Calculations on NbNiSi (P4/nmm) with r2SCAN yield an a of 3.550 angstrom, a c-axis lattice parameter of 6.415 angstrom, a crystal density of 7.380 g/cm3, an avg. NN distance r$_{NN}$ of 2.414 angstrom and a mean Si–neighbor distance (4 nearest neighbors) of 2.297 angstrom.
Calculations on GeO$_4$Sr$_2$ (I4/mmm) (-1% biaxial strain parallel to (001)) with r2SCAN yield an a of 3.797 angstrom, a c-axis lattice parameter of 12.43 angstrom, a crystal density of 5.778 g/cm3, an avg. NN distance r$_{NN}$ of 2.075 angstrom, a min. Ge–1NN distance of 1.898 angstrom and a d$_{max}$ from Ge to its first coordination shell of 1.910 angstrom.
Calculations on BrCd$_3$I$_2$P (Pm) (+1.5% [010] uniaxial strain) with r2SCAN yield an a of 7.197 angstrom, a unit cell dimension b of 4.502 angstrom, a c-axis lattice parameter of 7.706 angstrom, a crystal density of 4.669 g/cm3, an avg. NN distance r$_{NN}$ of 2.643 angstrom and a min. Br–1NN distance of 2.809 angstrom.
With r2SCAN, we obtain for Cd$_2$MgS$_3$ (P$\bar{3}$m1) an a of 3.800 angstrom, a c-axis lattice parameter of 9.327 angstrom, a crystal density of 4.915 g/cm3, an avg. NN distance r$_{NN}$ of 2.672 angstrom, a min. Mg–1NN distance of 2.631 angstrom and a d$_{max}$ from Mg to its first coordination shell of 2.631 angstrom.
With r2SCAN, we obtain for MgCu2In2S5 (Cm) (+1.5% biaxial strain in the (010) plane) an a of 20.80 angstrom, a unit cell dimension b of 3.910 angstrom, a c-axis lattice parameter of 5.593 angstrom, a crystal density of 4.102 g/cm3, an avg. NN distance r$_{NN}$ of 2.369 angstrom and a min. In–1NN distance of 2.464 angstrom.
With r2SCAN, we obtain for ordered Hf$_{0.75}$Ti$_{0.25}$P (P3m1) an a of 3.629 angstrom, a c-axis lattice parameter of 12.18 angstrom, a crystal density of 8.454 g/cm3 and an avg. NN distance r$_{NN}$ of 2.550 angstrom.
With r2SCAN, we obtain for AlAs$_2$Ga$_3$N$_2$ (P3m1) (under 4 GPa pressure) an a of 3.536 angstrom, a c-axis lattice parameter of 11.66 angstrom, a crystal density of 5.444 g/cm3, an avg. NN distance r$_{NN}$ of 2.093 angstrom and a mean distance between the nitrogen site and the 4 closest atoms of 2.048 angstrom.
With r2SCAN, we obtain for BeCu$_2$S$_4$Si (I$\bar{4}$2m) an a of 5.006 angstrom, a c-axis lattice parameter of 10.60 angstrom, a crystal density of 3.658 g/cm3, an avg. NN distance r$_{NN}$ of 2.181 angstrom and a mean Cu–neighbor distance (4 nearest neighbors) of 2.270 angstrom.
With r²SCAN+D3(BJ), we obtain for AsP (P$\bar{3}$m1) (under 2 GPa pressure) an a of 3.411 angstrom, a c-axis lattice parameter of 8.232 angstrom, a crystal density of 4.241 g/cm3, an avg. NN distance r$_{NN}$ of 2.358 angstrom, a min. P–1NN distance of 2.358 angstrom and a d$_{max}$ from P to its first coordination shell of 2.358 angstrom.
With r2SCAN, we obtain for Li2Mg2TlGaO6 (C2) (+0.75% biaxial strain in the (001) plane) an a of 5.284 angstrom, a unit cell dimension b of 9.196 angstrom, a c-axis lattice parameter of 5.203 angstrom, a crystal density of 5.981 g/cm3, an avg. NN distance r$_{NN}$ of 2.059 angstrom and a min. Li–1NN distance of 2.082 angstrom.
With r²SCAN+rVV10, we obtain for CrS$_2$ (P$\bar{3}$m1) an a of 3.350 angstrom, a c-axis lattice parameter of 5.318 angstrom, a crystal density of 3.729 g/cm3, an avg. NN distance r$_{NN}$ of 2.351 angstrom and a mean Cr–neighbor distance (6 nearest neighbors) of 2.351 angstrom.
Calculations on Mg3NBi (Pm-3m) (at 15 GPa) with r2SCAN yield an a of 4.191 angstrom, a crystal density of 6.675 g/cm3, an avg. NN distance r$_{NN}$ of 2.269 angstrom, a min. Bi–1NN distance of 2.963 angstrom, a d$_{max}$ from Bi to its first coordination shell of 2.963 angstrom and a (V − V$_0$)/V$_0$ of -12.84 %.
With r2SCAN, we obtain for AgIn$_3$P$_2$Se$_2$ (P$\bar{4}$m2) an a of 4.194 angstrom, a c-axis lattice parameter of 12.24 angstrom, a crystal density of 5.187 g/cm3 and an avg. NN distance r$_{NN}$ of 2.584 angstrom.
With r2SCAN, we obtain for BaSrTe2 (P4/mmm) an a of 4.880 angstrom, a c-axis lattice parameter of 6.901 angstrom, a crystal density of 4.851 g/cm3, an avg. NN distance r$_{NN}$ of 3.450 angstrom, a min. Sr–1NN distance of 3.450 angstrom and a d$_{max}$ from Sr to its first coordination shell of 3.451 angstrom.
When unstrained N4Zr3 (phase not stated) is measured, the density is 5.9 g/cm³. With r2SCAN, we obtain for N$_4$Zr$_3$ (R$\bar{3}$m) (-1.6% biaxial strain parallel to (0001)) an a of 3.380 angstrom, a c-axis lattice parameter of 25.74 angstrom, a crystal density of 6.450 g/cm3, an avg. NN distance r$_{NN}$ of 2.132 angstrom, a min. Zr–1NN distance of 2.030 angstrom and a d$_{max}$ from Zr to its first coordination shell of 2.322 angstrom.
Calculations on ordered AlP$_{0.8}$As$_{0.2}$ (I$\bar{4}$m2) (under 2 GPa pressure) with r2SCAN yield an a of 3.872 angstrom, a c-axis lattice parameter of 27.34 angstrom, a crystal density of 2.705 g/cm3, an avg. NN distance r$_{NN}$ of 2.364 angstrom, a min. Al–1NN distance of 2.358 angstrom and a d$_{max}$ from Al to its first coordination shell of 2.414 angstrom.
When Ga2O4Zn (Fd-3m) at ambient pressure is measured, the density is 6.15 g/cm³. When Ga2O4Zn (spinel, Fd-3m) at ambient pressure is measured, a = 8.323 Å. With r2SCAN, we obtain for Ga$_2$O$_4$Zn spinel (under 6 GPa pressure) an a of 8.270 angstrom, a crystal density of 6.314 g/cm3, an avg. NN distance r$_{NN}$ of 1.959 angstrom, a min. Ga–1NN distance of 1.979 angstrom, a d$_{max}$ from Ga to its first coordination shell of 1.979 angstrom and a (V − V$_0$)/V$_0$ of -2.785 %.
Calculations on ordered Mg$_{0.5}$Zn$_{0.5}$O (I4$_1$/amd) (under 5 GPa pressure) with r2SCAN yield an a of 4.192 angstrom, a c-axis lattice parameter of 8.437 angstrom, a crystal density of 5.451 g/cm3, an avg. NN distance r$_{NN}$ of 2.076 angstrom, a min. Mg–1NN distance of 2.069 angstrom and a d$_{max}$ from Mg to its first coordination shell of 2.096 angstrom.
Calculations on HfO$_6$SiSn$_2$ (R3) (-1% biaxial strain parallel to (0001)) with r²SCAN+rVV10 yield an a of 5.015 angstrom, a c-axis lattice parameter of 20.63 angstrom, a crystal density of 5.987 g/cm3, an avg. NN distance r$_{NN}$ of 1.889 angstrom, a min. Sn–1NN distance of 2.131 angstrom and a d$_{max}$ from Sn to its first coordination shell of 2.136 angstrom.
Calculations on CuTa$_3$Zn$_2$ (P4/mmm) with r2SCAN yield an a of 2.819 angstrom, a c-axis lattice parameter of 11.63 angstrom, a crystal density of 13.24 g/cm3 and an avg. NN distance r$_{NN}$ of 2.770 angstrom.
In the lab, F4NaY (β, fluorite structure, Fm-3m) shows a density of 3.87 g/cm³ (298 K). Calculations on F$_4$NaY (P4/mmm) with r2SCAN yield an a of 3.786 angstrom, a c-axis lattice parameter of 5.432 angstrom, a crystal density of 4.008 g/cm3 and an avg. NN distance r$_{NN}$ of 2.296 angstrom.
Calculations on CdZn2S3 (I-4m2) with r2SCAN yield an a of 3.902 angstrom, a c-axis lattice parameter of 16.84 angstrom, a crystal density of 4.396 g/cm3, an avg. NN distance r$_{NN}$ of 2.375 angstrom, a min. Cd–1NN distance of 2.525 angstrom and a d$_{max}$ from Cd to its first coordination shell of 2.525 angstrom.
Calculations on Br$_2$PtS (P2$_1$/m) (+2% biaxial strain parallel to (100)) with r²SCAN+rVV10 yield an a of 7.424 angstrom, a unit cell dimension b of 3.562 angstrom, a c-axis lattice parameter of 7.772 angstrom, a crystal density of 6.388 g/cm3, an avg. NN distance r$_{NN}$ of 2.346 angstrom and a min. Pt–1NN distance of 2.309 angstrom.
Calculations on TiZr2S2Se4 (C2/m) (+1.5% biaxial strain in the (010) plane) with rVV10 yield an a of 13.84 angstrom, a unit cell dimension b of 3.694 angstrom, a c-axis lattice parameter of 8.943 angstrom, a crystal density of 4.591 g/cm3, an avg. NN distance r$_{NN}$ of 2.597 angstrom and a min. Zr–1NN distance of 2.571 angstrom.